Computed values

Within PBEsol, VCoGe [Pnma] is found to have an average volume per atom of 12.4 Å3/atom. A neutral Mo vacancy (site 1 of 4) in Mo4C3 [R3m] (28-atom cell, Mo-rich) was studied in PET-OMAD-S (machine-learned potential), where its E_f equals 2.52 eV. A neutral La vacancy in Ca4La [R-3m] (35-atom cell) was studied in HSE06, where its density of electronic states g(E) within roughly 0.4 eV on either side of the Fermi level equals 0.995 states/eV per atom. Within r2SCAN, Ga substituting for Al in Y3ZnAl2 [P4/mmm] (1 in 8) is found to have a density of electronic states g(E) within roughly 0.4 eV on either side of the Fermi level of 0.520 states/eV per atom. A neutral Co self-interstitial in CoAgK2H6 [P-3m1, #164] (30-atom cell) was studied in r2SCAN (remark: doubtful), where its total magnetic moment per cell equals 3 Bohr magnetons and its largest local spin magnetic moment μ_spin equals 1.452 Bohr magnetons. Fe-site Mn in AuFe4Zr [F-43m, #216] (1 in 16) was studied in PBEsol, where its ΔE_sub equals 0.29 eV. SnGa2Mn2 [P-3m1, #164] was studied in vdW-DF-C09, where its density of electronic states g(E) within roughly 0.2 eV on either side of the Fermi level equals 0.551 states/eV per atom, its spin polarisation in the vicinity of the Fermi level equals 6.65 % and its largest local spin magnetic moment μ_spin equals 2.241 Bohr magnetons. NdRbS2 [R-3m, #166] was studied in PBEsol, where its largest local spin magnetic moment μ_spin equals 2.911 Bohr magnetons.